crystal & system & theory & remark & ⟨d(H–Cd)⟩ (defect H, 2 neighbors, 64-site cell, 1 k-point) [Å] \\
\hline
cadmium telluride & nearest-neighbor H_{i}–V_{Te} pair, C2v-symmetric defect, net charge -1 & RPBE at r2SCAN's lattice & the cell may be too small & 1.913 \\